[r²SCAN+rVV10] AlEt3 adsorbed on Ir(111), with a quarter layer of O in fcc hollows (2×2), intact molecule, surface coverage 0.98 nm^-2 (remark: at best metastable, as a reacted form is lower in r2SCAN+rVV10): shortest bond from adsorbate H to surface Ir = 1.93 Å, shortest bond from adsorbate Al to surface O = 1.86 Å, largest change in C-H bond length on adsorption = 0.060 Å, largest change in Al-C bond length on adsorption = 0.041 Å, largest change in C-C bond length on adsorption = -0.025 Å